{"formula": "CuGePSe", "sg": "R3m", "xc": "MN15-L", "density of states within about 0.2 eV of the Fermi level [states/eV per atom]": 0.099}
{"formula": "tetragonal intermetallic Cu₂GaZn₃", "sg": "#115", "case": "at the lattice parameters of Cu₂GaAl₃", "xc": "r2SCAN", "density of states within about 0.2 eV of the Fermi level [states/eV per atom]": 0.312, "Drude plasma energy (mean over directions) [eV]": 8.942, "Drude plasma energy (in the basal plane) [eV]": 9.050, "Drude plasma energy (along c) [eV]": 8.724, "resistivity times mean free path, ρλ (mean over directions) [10⁻¹⁶ Ω m²]": 7.560, "resistivity times mean free path, ρλ (in the basal plane) [10⁻¹⁶ Ω m²]": 7.414}
{"formula": "monoclinic intermetallic SrCu₂Sn₂", "sg": "#12", "case": "uniaxial strain ∥ [001]: +2%", "xc": "WC", "density of states within about 0.2 eV of the Fermi level [states/eV per atom]": 0.389}
{"formula": "orthorhombic ruthenium aluminum germanide (Ru₄Al₃Ge)", "sg": "#47", "xc": "LAK", "density of states within about 0.2 eV of the Fermi level [states/eV per atom]": 0.666}